Simulation summary

[PBEsol on HSE06 geometries] beta-Ga2O3 (C2/m), Re on Ga's site, charge +1, spin 3/2, on the Ga site with 6 O at a mean 2.00 Å, about Cs symmetry, nucleus: Ga with 6 O at 1.91 to 2.13 Å, 3.11 Å from the atom with the most spin, mean of 2 alike (remark: the isotropic part lacks core polarization): isotropic ⁶⁹Ga hyperfine coupling a = 71.9 MHz, axial ⁶⁹Ga hyperfine coupling b (A∥ = a + 2b) = 1.41 MHz
[DD-r2SCAN] diamond cubic Si, Pt_Si-S_Si complex, spin state with total moment 1 μB for defect charge +1 and 2 μB for defect charge 0 (remark: the spin is unsure; from an extrapolated curve; such barriers missed their lab check, and real ones can be far lower): classical capture barrier from the configuration-coordinate curves (hole capture at charge 0) = 0.60 eV